DFT results

* alpha-GaN, Cd substituting for Ga adjacent to Al substituting for Ga, charge 0, spin 1/2, about Cs symmetry, nucleus: Ga with 4 N at 1.92 to 1.96 Å, 5.16 Å from the atom with the most spin, mean of 2 alike: HSE06 (remark: the isotropic part lacks core polarization) isotropic hf interaction constant a of ⁶⁹Ga -12.7 MHz, dipolar hyperfine coupling T(⁶⁹Ga) (A∥ = A<sub>iso</sub> + 2T) 2.16 MHz